Simulation summary

Task: estimate the GGA-PBE result for the (11-20) surface of CuGaS2 [P3m1] (5.7 Å film).
Answer: surface formation energy 0.26 J m-2

Task: estimate the GGA-PBE result for PdAu3 [C2/m].
Answer: electronic density of states near the Fermi level (within about 0.2 eV) 0.351 states/eV per atom